First-principles data

## silicon carbodiimide nitride in #41, Mo dopant on a C site
r²SCAN results
Mo–N nearest-neighbour bond length for charge -4: 1.80 angstrom
distance of the Mo atom from the lattice site, charge -4: 1.56 angstrom